Calculated properties

Q: What does r2SCAN give for rutile molybdenum(IV) oxide (#136) (initially in the rutile phase) (remark: doubtful)?
A: The average DOS within approximately ±0.2 eV of the Fermi level is 0.191 states/eV per atom and the spin polarization around the Fermi energy is 100 %.

Task: estimate the optB86b-vdW result for ZrTiN2 (#164) (in the unit cell of ZrMoN2).
Answer: average DOS within approximately ±0.2 eV of the Fermi level 0.547 states/eV per atom

Q: What does PBEsol give for Sr2AlBiO6 (#123) (in the unit cell of Sr2ScBiO6) (remark: doubtful)?
A: The average DOS within approximately ±0.2 eV of the Fermi level is 0.156 states/eV per atom.

Task: estimate the r2SCAN+D4 result for LiMg2Ag (#225).
Answer: average DOS within approximately ±0.2 eV of the Fermi level 0.317 states/eV per atom and mean Fermi speed 11.04 10⁵ m/s

Q: What does LDA give for CoNi3GeSi3 (Pm) (+1% biaxial strain in the (010) plane)?
A: The average DOS within approximately ±0.2 eV of the Fermi level is 0.285 states/eV per atom, the strain energy is 0.814 meV atom⁻¹ and the avg. in-plane stress (+ = tension) is 1.071 GPa.

Task: estimate the rSCAN result for TaWCo6 (P-6m2).
Answer: average DOS within approximately ±0.2 eV of the Fermi level 0.871 states/eV per atom

Task: estimate the WC result for Ge5As3 (#123) (P4/mmm atomic arrangement with 58% mixed pairs) (remark: doubtful).
Answer: average DOS within approximately ±0.2 eV of the Fermi level 0.502 states/eV per atom

Q: What does r2SCAN give for InGaSbCl (#156) (at 3 gigapascals)?
A: The average DOS within approximately ±0.2 eV of the Fermi level is 0.337 states/eV per atom.

Task: estimate the LDA result for ScTaPb2Ge2 (#5) (+3% (100) biaxial strain).
Answer: average DOS within approximately ±0.2 eV of the Fermi level 0.474 states/eV per atom

Q: What does PBEsol give for SnHgS2 (#166)?
A: The average DOS within approximately ±0.2 eV of the Fermi level is 0.356 states/eV per atom and the mean Fermi speed is 6.026 10⁵ m/s.

Q: What does PBE give for Al2Ag3In3 (#187)?
A: The average DOS within approximately ±0.2 eV of the Fermi level is 0.345 states/eV per atom.

Task: estimate the PBE+D4 result for monoclinic barium bismuth oxide (#12).
Answer: average DOS within approximately ±0.2 eV of the Fermi level 0.044 states/eV per atom

Task: estimate the LDA result for Zr3N (P6322).
Answer: average DOS within approximately ±0.2 eV of the Fermi level 0.733 states/eV per atom

Q: What does PBEsol give for LuNi2Si2 (I4/mmm)?
A: The average DOS within approximately ±0.2 eV of the Fermi level is 0.619 states/eV per atom.

Q: What does r2SCAN give for η2-AlCu (#12) (initially C2/m)?
A: The average DOS within approximately ±0.2 eV of the Fermi level is 0.192 states/eV per atom.

Q: What does PBE give for HfAuGa (#187)?
A: The average DOS within approximately ±0.2 eV of the Fermi level is 0.502 states/eV per atom.

Q: What does PBE give for Ru2RhNiAl4 (#166) (-2% [0001] uniaxial strain)?
A: The average DOS within approximately ±0.2 eV of the Fermi level is 0.191 states/eV per atom, the strain energy is 5.184 meV atom⁻¹ and the σ_uniaxial (tensile > 0) is -6.546 GPa.

Q: What does PBE+D3(BJ) give for CuInSSe (#160)?
A: The average DOS within approximately ±0.2 eV of the Fermi level is 0.461 states/eV per atom and the mean Fermi speed is 4.251 10⁵ m/s.

Q: What does vdW-DF-C09 give for NbPI (#187)?
A: The average DOS within approximately ±0.2 eV of the Fermi level is 0.957 states/eV per atom.

Task: estimate the RPBE result for Pd2AuBi (Fm-3m).
Answer: average DOS within approximately ±0.2 eV of the Fermi level 0.344 states/eV per atom and mean Fermi speed 8.331 10⁵ m/s

Q: What does r2SCAN give for Co3Ni (#194)?
A: The average DOS within approximately ±0.2 eV of the Fermi level is 0.544 states/eV per atom, the spin polarization around the Fermi energy is -55.63 % and the maximum spin magnetic moment on a single atom is 1.849 Bohr magnetons.

Task: estimate the PBEsol result for a two-dimensional structure of VSn2PtS8.
Answer: average DOS within approximately ±0.2 eV of the Fermi level 0.256 states/eV per atom, spin polarization around the Fermi energy 99.58 % and maximum spin magnetic moment on a single atom 1.165 Bohr magnetons

Task: estimate the optB88-vdW result for NiAuSn8 (#21).
Answer: average DOS within approximately ±0.2 eV of the Fermi level 0.381 states/eV per atom

Q: What does PBEsol give for LiAuSn2 (#164)?
A: The average DOS within approximately ±0.2 eV of the Fermi level is 0.354 states/eV per atom and the mean Fermi speed is 9.834 10⁵ m/s.

Q: What does LDA give for BaCuPbO4 (#107) (+0.75% (100) biaxial strain)?
A: The average DOS within approximately ±0.2 eV of the Fermi level is 0.407 states/eV per atom.

Task: estimate the PBE result for Sr2LaTaAs4 (C2/m) (+0.5% uniaxial strain along [010]).
Answer: average DOS within approximately ±0.2 eV of the Fermi level 0.206 states/eV per atom, strain energy 0.155 meV atom⁻¹ and σ_uniaxial (tensile > 0) 0.385 GPa

Q: What does PBEsol give for Hf2Nb3C2N3 (R3m) (at 6 GPa)?
A: The average DOS within approximately ±0.2 eV of the Fermi level is 0.310 states/eV per atom.

Q: What does revPBE give for CsCl-type CuPd (+1% (001) biaxial strain) (remark: doubtful)?
A: The average DOS within approximately ±0.2 eV of the Fermi level is 0.686 states/eV per atom and the avg. in-plane stress (+ = tension) is 0.844 GPa.

Task: estimate the LDA result for CsCl-type NiGa.
Answer: average DOS within approximately ±0.2 eV of the Fermi level 0.409 states/eV per atom and mean Fermi speed 7.251 10⁵ m/s

Task: estimate the RPBE result for NiZnSn8 (C222) (+1.5% biaxial strain in the (100) plane).
Answer: average DOS within approximately ±0.2 eV of the Fermi level 0.490 states/eV per atom

Q: What does r2SCAN give for YbGeP2 (#156)?
A: The average DOS within approximately ±0.2 eV of the Fermi level is 0.375 states/eV per atom and the mean Fermi speed is 2.867 10⁵ m/s.

Task: estimate the LDA result for NbW (#65).
Answer: average DOS within approximately ±0.2 eV of the Fermi level 0.634 states/eV per atom and mean Fermi speed 7.429 10⁵ m/s